A surface Si atom (bonded to Si and 3 Ge, and to N of the adsorbate; 2.8 Å below the adsorbate-free surface's top heavy atom) beside intact adsorbed NH3 on (100)-oriented Si0.5Ge0.5 in the 2×1 dimer reconstruction with one chemisorbed Cl at every dimer atom (θ = 0.82 nm⁻²) was studied in PBEsol ΔSCF on r2SCAN+rVV10 geometries (remark: one random arrangement of the alloy), where its core-level Si 2p3/2 binding energy (from the vacuum level of the adsorbate-free surface, calibrated to one measured line) equals 105.88 eV and its core-level Si 2p3/2 binding-energy shift (relative to the substrate's own line) equals 0.52 eV.